Simulation summary

Formula	Case	Method	Remark	a<sub>iso</sub> (177Hf, atom with the most spin, q = 0) [MHz]
H atom in an interstitial position near the boundary between orthorhombic HfO<sub>2</sub>(100) and amorphous SiO<sub>2</sub>	at a depth of 6.1 Å inside orthorhombic HfO<sub>2</sub> measured from interface 2, with 1 O bond(s) in the +1 charge state and 2 Hf bond(s) in the -1 charge state	hybrid DFT (HSE06)	one site in one model; the H stays a proton, with its electrons on the stack's own atoms; this method missed its lab check	3.2